DFT results

polar orthorhombic (Pca21) ZrO₂ with La on 6.25% of the cation sites and Ta on 6.25% of the cation sites, film orientation (001), biaxial strain 0%, one Zr₂₈La₂Ta₂O₆₄ SQS, switching path: uniform, polar ↔ spacer layer swap / r2SCAN+rVV10 (remark: this method missed its lab check; real films switch at far lower fields) / intrinsic coercive field from the path's steepest slope (forward) 7.3 MV/cm / intrinsic coercive field from the path's steepest slope (backward) 7.8 MV/cm
aluminum- and gadolinium-doped Pca2_1 Hf₀.₅Zr₀.₅O₂ with the two dopants on 3.12% and 3.12% of the cation sites respectively and 1.56% of the O sites vacant for charge compensation, 0 GPa, one Hf₁₅Zr₁₅AlGdO₆₃ quasirandom supercell, spatially uniform +P to −P switching, cross-plane oxygen motion through Pbcm / r2SCAN+rVV10 (remark: this method missed its lab check; real films switch at far lower fields) / intrinsic coercive field from the path's steepest slope (forward) 13.9 MV/cm / intrinsic coercive field from the path's steepest slope (backward) 13.6 MV/cm
polar orthorhombic (Pca21) ZrO₂ with Ba on 6.25% of the cation sites and Nb on 12.5% of the cation sites, all stresses relaxed to zero, one SQS model Zr₂₆Nb₄Ba₂O₆₄, homogeneous (not domain-wall) switching with polar and spacer layers swapped / r2SCAN+rVV10 (remark: this method missed its lab check; real films switch at far lower fields) / intrinsic coercive field from the path's steepest slope (forward) 9.6 MV/cm / intrinsic coercive field from the path's steepest slope (backward) 7.6 MV/cm
vacancy-compensated Gd-doped Pca2₁ HfO₂, Gd on 6.25% of cation sites and vacancies on 1.56% of O sites, film orientation (111), biaxial strain +2%, one Hf₃₀Gd₂O₆₃ SQS, switching path: uniform, polar ↔ spacer layer swap / r2SCAN+rVV10 (remark: this method missed its lab check; another path to the same state is lower; real films switch at far lower fields) / intrinsic coercive field from the path's steepest slope (forward) 14.7 MV/cm / intrinsic coercive field from the path's steepest slope (backward) 12.7 MV/cm